First-principles data

We ran r²SCAN on an O atom (bonded to 2 In, 1 Ga and 1 Zn; 2.71 Å from the defect) at interstitial H (charge +1; as a hydroxyl; nearest metals Zn at 2.4 Å, In at 2.5 Å, Zn at 2.7 Å, In at 2.8 Å and Ga at 2.8 Å) in amorphous InGaZnO_x (In/Ga/Zn molar ratio 3/1/2) (remark: such values missed their lab check; a learned potential made the glass) and found that its quadrupole coupling C_Q of ¹⁷O is 3.20 MHz and its field-gradient asymmetry η is 0.55.
We ran LAK on r2SCAN geometries on an O atom (of a hydroxyl; neighbours Ga at 1.98 Å (which has 5 O), In at 2.03 Å (4 O); H at 0.990 Å; 0.99 Å from the defect) at interstitial H (charge +1; as a hydroxyl; nearest metals In at 2.4 Å, Ga at 2.4 Å, Ga at 2.5 Å, In at 2.6 Å and In at 3.8 Å) in amorphous In-Ga oxide (In:Ga = 1:1) (remark: such values missed their lab check; a learned potential made the glass) and found that its quadrupole coupling C_Q of ¹⁷O is 6.31 MHz and its field-gradient asymmetry η is 0.42.
When an O atom (bonded to 1 In and 2 Ga; 3.14 Å from the defect) at an O vacancy holding one H (charge -1; as H on metal; the missing O was bonded to 3 Ga; nearest metals Ga at 1.9 Å, Ga at 2.2 Å, Ga at 2.5 Å, Ga at 2.5 Å and Ga at 2.9 Å) in amorphous indium-gallium oxide (1:2 In:Ga) is calculated with LAK on r2SCAN geometries (remark: such values missed their lab check; a learned potential made the glass; metals trap two of the electrons, and in HSE06 such forms are almost never as stable as charge +1; includes a lasting rearrangement of the glass), the quadrupole coupling C_Q of ¹⁷O is -5.04 MHz.
We ran r²SCAN on an O atom (bonded to 1 In and 3 Zn; to 1 In and 2 Zn without the defect; 2.76 Å from the defect) at interstitial H (charge -1; as H on metal; nearest metals Zn at 1.6 Å, In at 1.9 Å, In at 3.1 Å, In at 3.3 Å and Zn at 3.5 Å) in amorphous InGaZnO_x (In/Ga/Zn molar ratio 2/1/3) (remark: such values missed their lab check; a learned potential made the glass; usually not the lowest form at this charge) and found that its quadrupole coupling C_Q of ¹⁷O is -3.18 MHz and its field-gradient asymmetry η is 0.25.
When an O atom (bonded to 3 Ga; 2.95 Å from the defect) at interstitial H (charge -1; as H on metal; nearest metals Ga at 1.5 Å, Zn at 2.4 Å, Ga at 2.5 Å, Ga at 2.9 Å and Ga at 3.3 Å) in amorphous Ga-Zn oxide (Ga:Zn = 2:1) is calculated with r²SCAN (remark: such values missed their lab check; a learned potential made the glass; usually not the lowest form at this charge), the quadrupole coupling C_Q of ¹⁷O is 4.28 MHz and the field-gradient asymmetry η is 0.84.
When an O atom (bonded to 2 In, 1 Ga and 1 Zn at 1.83 to 2.28 Å) in amorphous InGaZnO_x (In/Ga/Zn molar ratio 1/4/1) (defect-free, quenched sample 7) is calculated with LAK on r2SCAN geometries (remark: such values missed their lab check; a learned potential made the glass), the quadrupole coupling C_Q of ¹⁷O is -3.12 MHz.
When an O atom (bonded to 4 Zn; 2.88 Å from the defect) at an O vacancy holding two H (charge +2; as one H on metal and a hydroxyl; the missing O was bonded to 2 Ga and 1 Zn; nearest metals Ga at 1.7 Å, Zn at 2.0 Å, Ga at 2.9 Å, Zn at 3.0 Å and Ga at 3.3 Å) in amorphous gallium-zinc oxide (1:5 Ga:Zn) is calculated with r²SCAN (remark: such values missed their lab check; a learned potential made the glass), the quadrupole coupling C_Q of ¹⁷O is 2.57 MHz and the field-gradient asymmetry η is 0.54.
When an O atom (bonded to 3 Ga; 2.64 Å from the defect) at an O vacancy (charge 0; the missing O was bonded to 3 Ga; nearest metals Ga at 1.6 Å, Ga at 1.6 Å, Ga at 2.7 Å, Ga at 3.1 Å and Ga at 3.6 Å) in Ga2O3 in the amorphous phase is calculated with r²SCAN (remark: such values missed their lab check; a learned potential made the glass), the quadrupole coupling C_Q of ¹⁷O is 5.83 MHz and the field-gradient asymmetry η is 0.31.